First-principles data

Crystal & Symmetry & Case & Functional & Remark & Result \\
\hline
AbA/CaC/BcB/CaC/AbA stacking of 5-layer WSe$_2$ & - & sites lettered from the bottom, anions in capitals & optB86b-vdW & not checked against measurements; sensitive to the choice of valence shells & interlayer binding energy E$_b$ per interface 24.83 meV/Å² \\
In-Zn-O in the amorphous phase (In:Zn at. ratio 1:2) & - & O atom (bonded to 2 In and 2 Zn; 3.94 Å from the defect) at interstitial H (charge -1; as H on metal; nearest metals Zn at 1.7 Å, In at 2.0 Å, Zn at 2.7 Å, In at 2.8 Å and Zn at 2.9 Å) & LAK on r2SCAN geometries & such values missed their lab check; a learned potential made the glass; usually not the lowest form at this charge; includes a lasting rearrangement of the glass & nuclear quadrupole coupling constant C_Q of ¹⁷O -2.23 MHz \\
rhombohedral AlLaO$_3$ & - & N$_{O}$ defect, net spin 0 μB at charge +3 and 1 μB at charge +2, in a metastable form at charge +2 & r²SCAN & it has rearranged away from the named sites; one charge is never the lowest (negative U); this method missed its lab check & (3+/2+) level relative to the valence band maximum 0.61 eV; (3+/2+) level's depth below the conduction band minimum 3.78 eV \\
β-Si$_3$N$_4$(10-10) (NH$_2$: 4.5 nm⁻², NH: 4.5 nm⁻²) & - & etch step (*N)3Si(OH) + H2O(g) → (*N)2Si(OH)2 + *NH (H2O breaking the Si-N back bond, with a neighbouring group of the surface as the proton's relay), 1.32 nm² cell & HSE06-D3(BJ)//r2SCAN+rVV10 with a CCSD(T) cluster correction & r2SCAN+rVV10 missed its lab check on barriers & E(TS) − E(adsorbed reactants) 3.01 eV; relative TS energy (separated reactants = 0) 2.43 eV; reverse barrier 2.57 eV \\
germanium on the silicon site near the interface of a-SiO$_2$ on a-InGaZnO$_4$ & - & 5.7 Å into the amorphous SiO2 from interface 2, at a site bonded to 4 O & r²SCAN & one site in one model; shallow levels aren't counted & most stable charge state over the full E$_F$ range of the a-InGaZnO$_4$ bandgap 0.00 e \\
Zn$_3$MgSe$_4$ & P-43m, No. 215 & Sn$_{Se}$ defect, an ordered alloy & DD-RSH-CAM & this charge state isn't settled & distance between Sn and its nearest neighbor Se in the +4 charge state 2.67 angstrom; tin displacement from the lattice site in the +4 charge state 1.72 angstrom; distance between Sn and its nearest neighbor Se in the +3 charge state 2.78 angstrom; tin displacement from the lattice site in the +3 charge state 1.42 angstrom; distance between Sn and its nearest neighbor Zn in the +2 charge state 2.68 angstrom; tin displacement from the lattice site in the +2 charge state 1.08 angstrom \\
In-Zn-O in the amorphous phase (In:Zn at. ratio 2:1) & - & In atom (bonded to 6 O at 2.07 to 2.45 Å), defect-free, quenched sample 3 & r²SCAN & such values missed their lab check, which had only other elements; a learned potential made the glass; the sign means little, as η is near 1 & indium-115 quadrupolar coupling C_Q -204 MHz; η (EFG) 0.98 \\
amorphous multicomponent oxide with In, Ga and Zn cations in a mole ratio of 1:2:1 & - & In atom (bonded to 5 O at 2.08 to 2.32 Å), defect-free, quenched sample 5 & r²SCAN & such values missed their lab check, which had only other elements; a learned potential made the glass; the sign means little, as η is near 1 & indium-115 quadrupolar coupling C_Q -190 MHz; η (EFG) 0.90 \\
bare Mo(110) & - & band of the symmetric C-H stretch of CH3 bonded to N (one mode per cell) at the reacting site after the step NMe2* → MeN=CH2* + H* (earlier: NMe2 is adsorbed alone), 1.1 nm² cell & r2SCAN+rVV10 & such values missed their lab check in r2SCAN+rVV10; the product may have lower forms & harmonic normal-mode frequency 2973 1/cm; anharmonic wavenumber ν̃_anh (Morse approximation) 2840 1/cm; vibrational wavenumber in the harmonic approximation with hydrogen exchanged for deuterium 2131 1/cm \\
the aqueous cleavage of the Si-Si bond of SiH(OSiH3)(SiH3)-SiH3 (a cluster model of silicon's native oxide) by water (helped by H3PO4) & - & 3 further explicit waters, etchant at 1 mol/L, associative path & ωB97M-V/SMD//B3LYP-D4 & this method missed its lab check & Gibbs free energy of the reactant complex relative to the separated reactants at 25 °C 26.3 kJ mol⁻¹; Gibbs free energy difference ΔG at 25 °C of transition state 1 (Si-O formation accompanied by H transfer) with respect to the sum of the isolated reactants 117.0 kJ mol⁻¹; Gibbs energy change from the separated reactants to the first intermediate (adduct) at 25 °C 102.7 kJ mol⁻¹; ΔG(separated reactants → TS2) for Si–Si bond cleavage at 25 °C 122.6 kJ mol⁻¹; Gibbs energy of the 2nd intermediate with respect to the infinitely separated reactants at 25 °C (bond ruptured, new group attached to the centre) 91.0 kJ mol⁻¹; Gibbs energy ΔG of the post-reactive complex relative to the reactants at infinite separation (25 °C) -77.3 kJ mol⁻¹ \\
HfC & Fm-3m & Ni migration by the vacancy mechanism, on Hf's site, paired with a vacancy of Hf & r²SCAN & - & Bader charge on Ni in the most stable configuration 0.33 e; m_Ni, lowest-energy state 0 μ_B; ground-state relaxation volume -7.8 Å3; minimum Ni-C distance in the ground state 2.07 angstrom \\
atomic Ag on a single HfS$_2$ sheet (1T polytype, isolated adatom) & - & - & transition-state theory on PBEsol with r2SCAN+rVV10's prefactor & the same calculation in r2SCAN+rVV10 missed its lab check on barriers & single-path hopping rate in the most favorable direction at 25 °C 5.9e+08 s⁻¹; single-path hopping rate in the most favorable direction at 100 °C 2.8e+09 s⁻¹; single-path hopping rate in the most favorable direction at 250 °C 1.7e+10 s⁻¹; single-path hopping rate in the most favorable direction at 400 °C 4.5e+10 s⁻¹ \\
clean MgO(100) & - & surface O atom (bonded to 5 Mg, and to Cl of the adsorbate; 0.2 Å above the adsorbate-free surface's top heavy atom) beside intact adsorbed ClF3, coverage 0.71 per nm² & r2SCAN ΔSCF on r2SCAN+rVV10 geometries & its lab check passed, but had no case like this; at best metastable, as a reacted form is lower & O 1s CLS in the initial-state approximation, relative to the substrate peak 1.97 eV \\
monoclinic HfO$_2$(-111) bearing 2.3 terminal OH and 2.3 bridging OH per nm² (hydroxylated) & - & reaction O-H* + AlHMe2 → O-AlMe2* + H2 (first ligand exchange), 1.31 nm² cell & rev-vdW-DF2//r2SCAN+rVV10 & not checked against measurements & E$_{ads}$ before reaction (negative = bound) -2.31 eV; ΔE from infinitely separated reactants to infinitely separated products -2.88 eV; ΔE$_{rxn}$ from separated reactants to products still adsorbed on the surface -2.95 eV; energy cost of releasing the product molecule from the surface into the gas phase 0.07 eV \\
NiGe & Pnma, No. 62 & MnP-type structure, axes b < a < c, in tension along [100], other stresses relaxed & PBEsol & - & true stress σ at a tensile strain of 27.5% 12.2 GPa \\
germanium (100)-(2×1) with a single hydrogen on each dimer atom & - & etch step (*Ge)2GeI2 + I(g) → (*Ge)GeI3 + *Ge• (I• breaking the Ge-Ge back bond; once the site has reacted with 1 HI), 1.28 nm² cell & rev-vdW-DF2//r2SCAN+rVV10 & r2SCAN+rVV10 missed its lab check on barriers; a structure isn't fully relaxed; its electronic state is in doubt; semilocal DFT tends to lower or remove radicals' barriers; the saddle may be that of another motion; without the halogen atom's spin-orbit coupling & transition-state energy vs. reactants at infinite separation -0.82 eV \\